When O-site N in amorphous In-Ga mixed oxide ([In]:[Ga] = 3:1) (O site with d(O–Ga) = 1.85 Å and d(O–In) = 2.17, 2.31, 2.32 Å in the defect-free cell, εF at CBM, μ = ½E(N2) and ½E(O2)) is calculated with r2SCAN (remark: a learned potential made the glass; not checked against measurements, and a related check on crystals missed; one site in one model), the energy required to form the defect in charge state -1 is 4.07 eV.
When Al substituting for Sc at the asymmetric 35.4° grain boundary (1 -4 1)/(-11 -4 5) (Σ27) in L12 Al3Sc (lowest-energy candidate structure, antisites per unit area: 3.76 nm⁻²) is calculated with PBEsol + Landauer transport (remark: the same calculation in r2SCAN missed its lab check on pure metals' clean boundaries), the specific resistance is 1.72 fΩ m², the average reflection probability R for electrons incident from the (1 -4 1) grain is 50.1 %, the average reflection probability R for electrons incident from the (-11 -4 5) grain is 49.1 % and the Landauer conductance per unit cross-sectional area is 0.2889 ×10¹⁵ S/m².
When a pair made of In at a substitutional site and a single vacancy (InSi–VSi) in silicon (μ_tot(q = 0) = 1 μB, μ_tot(q = -1) = 2 μB) is calculated with DD-r2SCAN (remark: it has rearranged away from the named sites; the spin is unsure; such barriers missed their lab check, and real ones can be far lower), the classical activation energy for electron capture at charge 0, from the CC diagram is 1.95 eV and the Marcus-theory energy barrier to electron capture, initial charge 0 is 2.28 eV.
We ran transition-state theory on rev-vdW-DF2//r2SCAN+rVV10 (no better than guessing on published processes) on the initial uptake of tetrakis(dimethylamido)hafnium after the inhibitor CF3COOH (100 Pa; a layer with a one-molecule gap in each cell wherever it stays) on bare W(110) vs. amorphous Si3N4, NH2 and NH densities 4.3 and 4.3 nm⁻² (precursor partial pressure 10 Pa) (remark: this method missed its lab check on sticking probabilities; first steps on ideal surfaces, not a film's selectivity; one patch of a glass that a learned potential made; the slab has a lower form; this approach missed its lab check on selectivity; uptake on Si3N4 is rough; uptake on W(110) is rough) and found that its decadic logarithm of the uptake rate ratio r(W(110))/r(Si3N4) at 150 °C is 12.8, its decadic logarithm of the uptake rate ratio r(W(110))/r(Si3N4) at 250 °C is 12.0 and its decadic logarithm of the uptake rate ratio r(W(110))/r(Si3N4) at 350 °C is 10.3.